Li2MnCoAs2 (P-4m2) (-1.2% biaxial strain in the (001) plane) was studied in MACE-MPA-0 (machine-learned potential), where its volume equals 15 Å³ per atom.